C at an interstitial site near the interface between (11-20)-oriented 4H-SiC and its SiO2 overlayer, 2.2 Å into the amorphous SiO2 from interface 1, bonded to 1 O + 1 Si at charge +2, bonded to 1 O + 2 Si at charge -2 by HISS (remark: one site in one model; includes a wider rearrangement of the stack; the defect moves or rebonds away from this site; the same calculation in HSE06 missed its lab check) -> U_eff = E(q+1) + E(q−1) − 2E(q) at q = +1 0.53 eV
N_O in low-density a-InGaZnO4 (5.24 g/cm³), at an O site originally bonded to Ga at 1.87 Å, In at 2.11 Å, In at 2.15 Å by hybrid DFT (HSE06) (remark: a learned potential made the glass; not checked against measurements, and a related check on crystals missed; a single hole may be bound too weakly; one site in one model) -> effective correlation energy U -0.40 eV
interstitial O in amorphous In-Zn oxide (In:Zn = 2:1), at a site where it rests at charge 0 as a peroxide ion, with O bonded to In at 2.22 Å, In at 2.25 Å, and O bonded to In at 2.22 Å, In at 2.31 Å, Zn at 2.40 Å by hybrid DFT (HSE06) (remark: a learned potential made the glass; not checked against measurements, and a related check on crystals missed; a single hole may be bound too weakly; one site in one model) -> effective correlation energy U -0.82 eV
self-trapped holes (a peroxide at charge +2) in amorphous In-Zn oxide (In:Zn = 5:1), on atoms within a few Å of an O site at the top of the valence band, originally bonded to Zn at 1.97 Å, Zn at 1.98 Å, In at 2.18 Å, Zn at 2.19 Å, In at 2.61 Å by DFT (r2SCAN) (remark: a learned potential made the glass; not checked against measurements, and a related check on crystals missed; a single hole may be bound too weakly; one site in one model; the holes would rather be in the valence band) -> effective correlation energy U 0.13 eV
amorphous indium gallium zinc oxide (In:Ga:Zn = 3:1:2 in atomic ratio) with interstitial oxygen, at a site where it rests at charge 0 as a peroxide ion, with O bonded to In at 2.15 Å, In at 2.17 Å, and O bonded to Zn at 2.00 Å, In at 2.26 Å by HISS (remark: a learned potential made the glass; not checked against measurements, and a related check on crystals missed; a single hole may be bound too weakly; one site in one model) -> effective correlation energy U -0.80 eV
amorphous indium gallium zinc oxide (In:Ga:Zn = 1:1:4 in atomic ratio) with interstitial oxygen, at a site where it rests at charge 0 as a peroxide ion, with O bonded to Zn at 2.02 Å, Zn at 2.06 Å, In at 2.62 Å, and O bonded to Zn at 2.03 Å, Zn at 2.05 Å, Zn at 2.10 Å by DD-PBE0 (remark: a learned potential made the glass; not checked against measurements, and a related check on crystals missed; a single hole may be bound too weakly; one site in one model) -> effective correlation energy U -0.47 eV
interstitial O in amorphous In-Ga-Zn oxide (In:Ga:Zn = 3:2:1), at a site where it rests at charge 0 as a peroxide ion, with O bonded to Ga at 1.93 Å, In at 2.28 Å, and O bonded to In at 2.25 Å by HISS (remark: a learned potential made the glass; not checked against measurements, and a related check on crystals missed; a single hole may be bound too weakly; one site in one model; includes a lasting rearrangement of the glass; a lower form of another sort isn't counted) -> effective correlation energy U -1.92 eV
near-interfacial O_i defect in an a-SiO2/a-InGaZnO4 stack, 1.6 Å into the amorphous SiO2 from interface 2, bonded to 2 O at charge +2, bonded to 2 Si at charge -2 by TASK (remark: one site in one model; not converged with the cell's size; its depth differs with its charge; the same calculation in HSE06 missed its lab check) -> U_eff = E(q+1) + E(q−1) − 2E(q) at q = +1 0.59 eV
single N-for-O substitution in an amorphous oxide with cation composition In:Ga:Zn = 1:3:2, at an O site originally bonded to Ga at 1.85 Å, Ga at 1.87 Å, Ga at 1.89 Å by HISS (remark: a learned potential made the glass; not checked against measurements, and a related check on crystals missed; a single hole may be bound too weakly; one site in one model) -> effective correlation energy U 0.13 eV
O vacancy near the interface of the (001) face of monoclinic ZrO2 on amorphous SiO2, 0.6 Å into the amorphous SiO2 from interface 1, at a site bonded to 1 Si + 1 Zr by hybrid DFT (HSE06) (remark: one site in one model; this method missed its lab check) -> U_eff = E(q+1) + E(q−1) − 2E(q) at q = +1 -0.51 eV, U_eff = E(q+1) + E(q−1) − 2E(q) at q = 0 1.03 eV, U_eff = E(q+1) + E(q−1) − 2E(q) at q = -1 0.63 eV
O2 as a molecular interstitial in an amorphous oxide with cation composition In:Ga = 1:2, at a site beside a void where it rests at charge 0 as a triplet O2 molecule, with O bonded to no metal, and O bonded to no metal by DFT (r2SCAN) (remark: a learned potential made the glass; not checked against measurements, and a related check on crystals missed; one site in one model; includes a lasting rearrangement of the glass) -> effective correlation energy U 0.25 eV
oxygen vacancy near the a-Al2O3/β-Ga2O3(-201) interface, 3.4 Å into the amorphous Al2O3 from interface 2, at a site bonded to 3 Al by HISS (remark: one site in one model; a nearby site is lower; a lower state of another sort isn't counted; a lower structure may be missing; the same calculation in HSE06 missed its lab check) -> U_eff = E(q+1) + E(q−1) − 2E(q) at q = +1 -0.83 eV
extra hydrogen atom in an interstitial position near the (001) Si/SiO2 boundary (atomistic model 3), 5.6 Å into the amorphous SiO2 from interface 1, bonded to 1 O at charge +1, bonded to 1 Si at charge -1 by hybrid DFT (HSE06) (remark: one site in one model; a lower state of another sort isn't counted; its depth differs with its charge; this method missed its lab check) -> U_eff = E(q+1) + E(q−1) − 2E(q) at q = 0 -1.32 eV
an interstitial O2 molecule in amorphous In-Ga-Zn oxide (In:Ga:Zn = 2:1:2), mean over sites beside voids by HISS (remark: a learned potential made the glass; not checked against measurements, and a related check on crystals missed) -> effective correlation energy U 0.31 eV
H_i near the SiO2/Si-strained Si0.75Ge0.25(110) interface, 0.6 Å into the Si0.75Ge0.25 from interface 2, bonded to 1 O at charge +1, bonded to 1 Si at charge -1 by HISS (remark: one site in one model; its depth differs with its charge; the same calculation in HSE06 missed its lab check) -> U_eff = E(q+1) + E(q−1) − 2E(q) at q = 0 -0.51 eV
Si vacancy close to the interface of a Si0.75Ge0.25 epilayer pseudomorphically strained to Si(001), 4.8 Å into the Si from interface 1, at a site bonded to 4 Si by hybrid DFT (HSE06) (remark: one site in one model; this method missed its lab check) -> U_eff = E(q+1) + E(q−1) − 2E(q) at q = +1 0.08 eV, U_eff = E(q+1) + E(q−1) − 2E(q) at q = 0 0.57 eV, U_eff = E(q+1) + E(q−1) − 2E(q) at q = -1 0.14 eV